We ran HSE on a (001) film of Sc-Zr compound ScZr$_8$ (~9 Å thick, outermost Sc replaced by Y) and found that its calculated band gap is 0.0 eV.
We ran GGA-PBEsol on titanium palladium germanide (TiPdGe) [P6$_3$mc] and found that its bulk modulus is 150 GPa.
When palladium thallium sulfide (Pd$_3$Tl$_2$S$_2$) [R$\bar{3}$m] is calculated with DFT-LDA, the density of states within about 0.4 eV of the Fermi level is 0.535 states/eV per atom.
When a sheet of copper ruthenium bromide (CuRuBr$_6$) [C2/m] (2L) is calculated with DFT-LDA, the density of states within about 0.2 eV of the Fermi level is 0.962 states/eV per atom, the spin polarisation near the Fermi level is -18.87 % and the largest spin moment on one atom is 0.973 μB.